formula; space group; functional; result; experimental value
Br6KSn2Tl; #146; hybrid DFT (HSE06); formation enthalpy -1.11 eV/atom; -
ilmenite-type ZnGeO3; R-3; DFT (r2SCAN); "unit-cell parameter a 4.966 Å; length of lattice vector c 13.85 Å; mass per unit volume 6.264 g/cm³; mean distance to the closest neighbouring atom 1.896 Å"; a = 4.957, c = 13.86 Å (ilmenite type, high-pressure phase)